We ran r2SCAN + SOC on Rb2HfH6 (Ama2) and found that its band gap E_g including spin-orbit coupling (r2SCAN) is 3.39 eV.

We ran r2SCAN + SOC on Cd3O2S (Cc) and found that its band gap E_g including spin-orbit coupling (r2SCAN) is 0.42 eV.